Calculated properties

Within rev-vdW-DF2, the loss of one Cl atom from adsorbed Al(CH$_3$)$_2$Cl to the Mo(111) surface, leaving Al(CH$_3$)$_2$* and Cl* (remark: this method missed its lab check) is found to have a transition-state energy relative to the adsorbed reactant of 0.27 eV and a saddle-point energy with respect to the gaseous reactant of -3.01 eV.